Calculated properties

PBEsol run on In6P5As (C2) (remark: without LO-TO splitting) finished: highest-frequency Γ mode without LO–TO splitting = 332 cm^-1
MEAM (force field) run on Mn3Co2 (C2/c) finished: volume per atom = 11.6 A^3/atom
HSE06 run on MnWIr6 (P-6m2) (remark: not the ground state) finished: Poisson's ratio (Hill) = 0.268, polycrystalline P-wave velocity = 5.381 km s⁻¹, transverse sound velocity v_t of the polycrystalline aggregate = 3.029 km s⁻¹, elastic-constant Debye temperature T_D = 414.8 K
HSE06 run on HgPH3 (P2_1/m), 2D sheet, N = 2 layers finished: freestanding-film absorptance A(589 nm) = 0.000 %, freestanding-film absorptance A(193 nm) = 10.72 %
r2SCAN run on AlGaN2(11-20) (P3m1), d_slab = 6.3 Å finished: average nearest-neighbor distance ⟨d_NN⟩ = 1.842 Å, film thickness measured between the outermost atomic centers = 4.847 Å, minimum nearest-neighbour distance = 1.772 Å
PBEsol run on ScInTe2 (R3m) finished: volume per atom = 29.2 A^3/atom
PBEsol run on KLaTi2O6 (P4/mmm) finished: calculated widest gap in the density of states around E_F = 1.819 eV, calculated gap between the highest occupied and lowest unoccupied levels = 1.819 eV
PBEsol run on KFeAs(100) (P4/nmm), d_slab = 7.7 Å finished: magnetization M = 0.51 Bohr magnetons per atom
PBEsol run on Nb3W2Mo (P4mm), (110) surface, 4.5 Å film finished: DOS within ~0.2 eV of E_F = 1.220 states/eV per atom
r2SCAN run on LiMgFeO3 (C2), neutral V_Fe defect, supercell size: 36 atoms finished: net spin magnetic moment per cell = 2 Bohr magnetons, largest local magnetic moment (spin contribution) = 3.947 Bohr magnetons
rVV10 run on NiSeS (R-3m) finished: volume per atom = 17.9 A^3/atom
r2SCAN run on NiAu, (001)-cut slab, ~14 Å thick finished: magnetization M = 0.35 Bohr magnetons per atom
r2SCAN+D3(BJ) run on In3GaAl4P8 (Pm), neutral P vacancy (site 3 of 8), 32-atom cell, from the pure elements (remark: doubtful: it includes the strain energy of another functional's geometry) finished: E_f = 3.58 eV
r2SCAN0 run on two-layer pseudowollastonite (CaSiO3) (C2/c), Ag_Ca defect (site 2 of 2), 1 in every 6 substituted finished: calculated gap between the highest occupied and lowest unoccupied levels = 3.630 eV, net spin magnetic moment per cell = 1 Bohr magnetons, largest local magnetic moment (spin contribution) = 0.613 Bohr magnetons
r2SCAN run on RhZn2Ga (P4/mmm), neutral Rh-on-Zn antisite, 32-atom cell finished: average nearest-neighbor outward relaxation at the defect site = 0.000 Å, maximum host-atom displacement Δr_max = 0.229 Å
PBEsol run on Sr2Cu2ZnO2S2(100) (I4/mmm), d_slab = 6.0 Å finished: EA = 3.40 eV
SevenNet-0 (machine-learned potential) run on Nb2Mn3Al (P6_3/mmc) finished: E_f = -0.27 eV per atom
r2SCAN+SOC run on NbPt4Pd2(100) (C2/m), d_slab = 8.7 Å finished: DOS within ~0.2 eV of E_F = 0.832 states/eV per atom
HSEsol run on Mg3RuPd2Sn3 (P-62m), Ga substituting for Sn, 1 in 9 finished: DOS within ~0.4 eV of E_F = 0.317 states/eV per atom
PET-OMat-S (machine-learned potential) run on SrPdSb (I4_1md), Na_Sr defect, 1 in every 10 substituted finished: substitution energy E_sub = 1.75 eV
r2SCAN run on InGa3AsSb3 (Cm), (010) surface, 11.0 Å film finished: DOS within ~0.2 eV of E_F = 0.398 states/eV per atom
HSE06 run on ZrPdAs (P6_3/mmc) finished: calculated gap between the highest occupied and lowest unoccupied levels = 0.101 eV
LDA run on BiSbTe (Pnma), Sn_Sb defect, 1 in every 8 substituted (remark: doubtful: it includes the strain energy of another functional's geometry) finished: substitution energy E_sub = 0.13 eV
HSE06 run on SrSeV2O8 (C2/m) finished: calculated energy gap = 2.66 eV